Calculated properties

Bi2ErK3S6 (space group C2/m, No. 12) by HSE (remark: 4f levels left out) => calculated minimum direct energy gap 2.82 eV